[DFT (LDA)] CoPdSi (P-62m): ΔHf = -0.58 eV per atom
[DFT-PBE] ordered Sc0.5Al0.5N (P4/mmm): ΔHf = -1.64 eV per atom
[PET-MAD-S 1.6+D3(BJ) (machine-learned potential)] AuScI4 (C2/m): ΔHf = -1.11 eV per atom
[DFT-PBE] PdNi3Si4 (Pm): ΔHf = -0.49 eV per atom